Calculated properties

Within r2SCAN, Sr7Pd (space group I4/m) is found to have a net spin moment of 0.0 Bohr magnetons per atom.